Computed values

Crystal, System, Functional, Minimum Mg-Ni distance from the solute [angstrom], Minimum Mg-Si distance from the solute [angstrom], net Bader charge of the Mg solute [e], Voronoi volume of the Mg solute [Å3]
Mg substitution for Si at the (110) TB in MnP-type NiSi, "preferred segregation site, areal solute density 1/0.68 nm⁻²", DFT (r2SCAN), 2.46, 2.55, 1.60, 13.2